mullite-type Bi2Al4O9, electrons in the conduction band | HSE06 with spin–orbit coupling | Seebeck coefficient S at T = 600 K and doping concentration 1e+18 cm⁻³ -538 μV/K | Seebeck coefficient S at T = 600 K and doping concentration 1e+19 cm⁻³ -342 μV/K | Seebeck coefficient S at T = 600 K and doping concentration 1e+20 cm⁻³ -162 μV/K | Seebeck coefficient S at T = 600 K and doping concentration 1e+21 cm⁻³ -56 μV/K
SrTiO3 (strontium titanate) (P4mm, no. 99), electrons in the conduction band | r2SCAN with spin–orbit coupling | Seebeck coefficient S at T = 600 K and doping concentration 1e+18 cm⁻³ -666 μV/K | Seebeck coefficient S at T = 600 K and doping concentration 1e+19 cm⁻³ -469 μV/K | Seebeck coefficient S at T = 600 K and doping concentration 1e+20 cm⁻³ -283 μV/K | Seebeck coefficient S at T = 600 K and doping concentration 1e+21 cm⁻³ -136 μV/K
SrCa2PN (P4/mmm, no. 123), electrons in the conduction band | HSE06 with spin–orbit coupling | Seebeck coefficient S at T = 600 K and doping concentration 1e+18 cm⁻³ -453 μV/K | Seebeck coefficient S at T = 600 K and doping concentration 1e+19 cm⁻³ -260 μV/K | Seebeck coefficient S at T = 600 K and doping concentration 1e+20 cm⁻³ -107 μV/K
La3AuO6 (P2/m, no. 10), electrons in the conduction band | HSE06 with spin–orbit coupling | Seebeck coefficient S at T = 600 K and doping concentration 1e+18 cm⁻³ -641 μV/K | Seebeck coefficient S at T = 600 K and doping concentration 1e+19 cm⁻³ -444 μV/K | Seebeck coefficient S at T = 600 K and doping concentration 1e+20 cm⁻³ -250 μV/K | Seebeck coefficient S at T = 600 K and doping concentration 1e+21 cm⁻³ -87 μV/K
LiGaRh4O8 (F-43m, no. 216), holes in the valence band | r2SCAN with spin–orbit coupling (remark: The undoped crystal's own electrons and holes change the coefficient by 10 μV/K or more up to 10¹⁹ per cm³ at 900 K, and the second set's often at heavier doping and lower temperature too. Those values, of which some even have their sign reversed, hang on the gap, and on giving electrons and holes the same relaxation time. r2SCAN usually makes a gap too narrow. HSE06 gives these bands a gap of 2.67 eV; The holes are so heavy that they may hop rather than move in bands, which the calculation assumes) | Seebeck coefficient S at T = 600 K and doping concentration 1e+18 cm⁻³ 862 μV/K | Seebeck coefficient S at T = 600 K and doping concentration 1e+19 cm⁻³ 664 μV/K | Seebeck coefficient S at T = 600 K and doping concentration 1e+20 cm⁻³ 466 μV/K | Seebeck coefficient S at T = 600 K and doping concentration 1e+21 cm⁻³ 270 μV/K
InSe3 (P1, no. 1), holes in the valence band | HSE06 with spin–orbit coupling | Seebeck coefficient S at T = 600 K and doping concentration 1e+18 cm⁻³ 682 μV/K | Seebeck coefficient S at T = 600 K and doping concentration 1e+19 cm⁻³ 484 μV/K | Seebeck coefficient S at T = 600 K and doping concentration 1e+20 cm⁻³ 287 μV/K | Seebeck coefficient S at T = 600 K and doping concentration 1e+21 cm⁻³ 93 μV/K
Na5CuO2S (P4/mmm, no. 123), holes in the valence band | r2SCAN with spin–orbit coupling (remark: The holes are so heavy that they may hop rather than move in bands, which the calculation assumes) | Seebeck coefficient S at T = 600 K and doping concentration 1e+18 cm⁻³ 830 μV/K | Seebeck coefficient S at T = 600 K and doping concentration 1e+19 cm⁻³ 632 μV/K | Seebeck coefficient S at T = 600 K and doping concentration 1e+20 cm⁻³ 434 μV/K | Seebeck coefficient S at T = 600 K and doping concentration 1e+21 cm⁻³ 240 μV/K
Sr3Ga2As4 (C2/c, no. 15), electrons in the conduction band | r2SCAN with spin–orbit coupling (remark: The undoped crystal's own electrons and holes change the coefficient by 10 μV/K or more up to 10¹⁸ per cm³ at 900 K, and the second set's often at heavier doping and lower temperature too. Those values hang on the gap, and on giving electrons and holes the same relaxation time. r2SCAN usually makes a gap too narrow. HSE06 gives these bands a gap of 1.31 eV) | Seebeck coefficient S at T = 600 K and doping concentration 1e+18 cm⁻³ -583 μV/K | Seebeck coefficient S at T = 600 K and doping concentration 1e+19 cm⁻³ -388 μV/K | Seebeck coefficient S at T = 600 K and doping concentration 1e+20 cm⁻³ -216 μV/K | Seebeck coefficient S at T = 600 K and doping concentration 1e+21 cm⁻³ -102 μV/K
NaSmTe2 (R-3m, no. 166), holes in the valence band | r2SCAN with spin–orbit coupling (remark: The undoped crystal's own electrons and holes change the coefficient by 10 μV/K or more up to 10¹⁸ per cm³ at 900 K, and the second set's often at heavier doping and lower temperature too. Those values hang on the gap, and on giving electrons and holes the same relaxation time. r2SCAN usually makes a gap too narrow. In the DFT code and without spin-orbit coupling, HSE06 gives these bands a gap of 1.72 eV) | Seebeck coefficient S at T = 600 K and doping concentration 1e+18 cm⁻³ 551 μV/K | Seebeck coefficient S at T = 600 K and doping concentration 1e+19 cm⁻³ 357 μV/K | Seebeck coefficient S at T = 600 K and doping concentration 1e+20 cm⁻³ 187 μV/K | Seebeck coefficient S at T = 600 K and doping concentration 1e+21 cm⁻³ 54 μV/K
Sr3ZnNb2O9 (strontium zinc niobate) (P-3m1, no. 164), holes in the valence band | r2SCAN with spin–orbit coupling | Seebeck coefficient S at T = 600 K and doping concentration 1e+18 cm⁻³ 813 μV/K | Seebeck coefficient S at T = 600 K and doping concentration 1e+19 cm⁻³ 615 μV/K | Seebeck coefficient S at T = 600 K and doping concentration 1e+20 cm⁻³ 417 μV/K | Seebeck coefficient S at T = 600 K and doping concentration 1e+21 cm⁻³ 220 μV/K
ordered Cd0.5Zn0.5Te (Cm, no. 8), electrons in the conduction band | r2SCAN with spin–orbit coupling | Seebeck coefficient S at T = 600 K and doping concentration 1e+18 cm⁻³ -303 μV/K | Seebeck coefficient S at T = 600 K and doping concentration 1e+19 cm⁻³ -132 μV/K | Seebeck coefficient S at T = 600 K and doping concentration 1e+20 cm⁻³ -55 μV/K
Tl4GeS4 (Cc), holes | r2SCAN with spin–orbit coupling | Seebeck coefficient S at T = 600 K and doping concentration 1e+18 cm⁻³ 716 μV/K | Seebeck coefficient S at T = 600 K and doping concentration 1e+19 cm⁻³ 518 μV/K | Seebeck coefficient S at T = 600 K and doping concentration 1e+20 cm⁻³ 318 μV/K | Seebeck coefficient S at T = 600 K and doping concentration 1e+21 cm⁻³ 115 μV/K